Simulation summary

r2SCANh run on Au₂HgSiSe₄ [#31] finished: strong optical absorption onset E_onset at 10 μm⁻¹ = 2.608 eV, R at 589 nm = 26.95 %, refractive index at a wavelength of 589 nm = 3.156, extinction coefficient κ (λ = 589 nm) = 0.096, refractive index at a wavelength of 193 nm = 1.995, extinction coefficient κ (λ = 193 nm) = 1.864
r2SCAN+D3(BJ) run on MgIn₂SnO₆ [#164], using the MgGa₂SnO₆ cell parameters finished: strong optical absorption onset E_onset at 10 μm⁻¹ = 3.246 eV, R at 589 nm = 13.81 %, refractive index at a wavelength of 589 nm = 2.163, extinction coefficient κ (λ = 589 nm) = 0.184, refractive index at a wavelength of 193 nm = 2.028, extinction coefficient κ (λ = 193 nm) = 0.538
PBEsol run on zinc-blende SiSn finished: strong optical absorption onset E_onset at 10 μm⁻¹ = 1.467 eV, R at 589 nm = 45.90 %, refractive index at a wavelength of 589 nm = 4.495, extinction coefficient κ (λ = 589 nm) = 1.743, refractive index at a wavelength of 193 nm = 0.618, extinction coefficient κ (λ = 193 nm) = 2.185
DD-RSH-CAM run on InSe [P41212] finished: strong optical absorption onset E_onset at 10 μm⁻¹ = 2.617 eV, R at 589 nm = 23.93 %, refractive index at a wavelength of 589 nm = 2.915, extinction coefficient κ (λ = 589 nm) = 0.000, refractive index at a wavelength of 193 nm = 1.562, extinction coefficient κ (λ = 193 nm) = 1.699
PBEsol run on CaMgAl₂O₅ [#8] finished: strong optical absorption onset E_onset at 10 μm⁻¹ = 5.483 eV, R at 589 nm = 9.367 %, refractive index at a wavelength of 589 nm = 1.882, extinction coefficient κ (λ = 589 nm) = 0.000, refractive index at a wavelength of 193 nm = 2.284, extinction coefficient κ (λ = 193 nm) = 0.276
HSE06+D3(BJ) run on copper(I) dicyanamide (CuC₂N₃) [#63], [001], [100] shear strain component = +3.6% finished: strong optical absorption onset E_onset at 10 μm⁻¹ = 3.871 eV, R at 589 nm = 13.18 %, refractive index at a wavelength of 589 nm = 2.140, extinction coefficient κ (λ = 589 nm) = 0.000, refractive index at a wavelength of 193 nm = 2.170, extinction coefficient κ (λ = 193 nm) = 1.341
HSE06 run on beta-silver gallate, under biaxial strain of +0.5% in the (100) plane finished: strong optical absorption onset E_onset at 10 μm⁻¹ = 3.611 eV, R at 589 nm = 15.72 %, refractive index at a wavelength of 589 nm = 2.292, extinction coefficient κ (λ = 589 nm) = 0.203, refractive index at a wavelength of 193 nm = 1.999, extinction coefficient κ (λ = 193 nm) = 0.561
HSE06+D3(BJ) run on Hg₄Se₃S [#2] finished: strong optical absorption onset E_onset at 10 μm⁻¹ = 3.130 eV, refractive index at a wavelength of 589 nm = 3.052, extinction coefficient κ (λ = 589 nm) = 0.002, refractive index at a wavelength of 193 nm = 1.456, extinction coefficient κ (λ = 193 nm) = 2.166
r²SCAN run on PbHgZn₂Te₄ [#156] finished: strong optical absorption onset E_onset at 10 μm⁻¹ = 1.550 eV, R at 589 nm = 30.02 %, refractive index at a wavelength of 589 nm = 3.332, extinction coefficient κ (λ = 589 nm) = 0.528, refractive index at a wavelength of 193 nm = 1.352, extinction coefficient κ (λ = 193 nm) = 2.176
DD-PBE0 run on TlRbSn₂O₃ [#166], using the CsRbSn₂O₃ cell parameters finished: strong optical absorption onset E_onset at 10 μm⁻¹ = 2.423 eV, R at 589 nm = 21.56 %, refractive index at a wavelength of 589 nm = 2.734, extinction coefficient κ (λ = 589 nm) = 0.000, refractive index at a wavelength of 193 nm = 1.580, extinction coefficient κ (λ = 193 nm) = 1.130
mBJ run on Zr2PtS6 [P-31m] finished: strong optical absorption onset E_onset at 10 μm⁻¹ = 2.014 eV, R at 589 nm = 40.40 %, refractive index at a wavelength of 589 nm = 4.285, extinction coefficient κ (λ = 589 nm) = 0.908, refractive index at a wavelength of 193 nm = 1.798, extinction coefficient κ (λ = 193 nm) = 1.696
PBE0 run on Ag₂InAlSSe₃ [#1] finished: strong optical absorption onset E_onset at 10 μm⁻¹ = 3.535 eV, R at 589 nm = 19.06 %, refractive index at a wavelength of 589 nm = 2.550, extinction coefficient κ (λ = 589 nm) = 0.000, refractive index at a wavelength of 193 nm = 2.505, extinction coefficient κ (λ = 193 nm) = 1.473